Simulation summary

r2SCAN with half a core hole run on amorphous ternary oxide containing gallium and zinc in a mole ratio of 5 to 1, O atom (neighbours Ga at 1.85 Å (which has 4 O), Ga at 1.92 Å (4 O), Ga at 1.99 Å (4 O); 2.22 Å from the defect) at an O vacancy (charge +2; the missing O was bonded to 4 Ga; nearest metals Ga at 1.9 Å, Ga at 2.1 Å, Ga at 2.2 Å, Ga at 2.4 Å and Ga at 3.6 Å) (remark: such values missed their lab check; a learned potential made the glass) finished: ΔE_onset (O K-edge XAS, relative to the same atom without the defect) = 0.18 eV, O K-edge XAS spectral centroid relative to that of the same atom in the absence of the defect = -0.52 eV